Simulation summary

Q: What does LDA give for Bi substituting for Ge in Si2CGe in P-4m2 (12.5% Bi)?
A: The average DOS within approximately ±0.4 eV of the Fermi level is 0.155 states/eV per atom.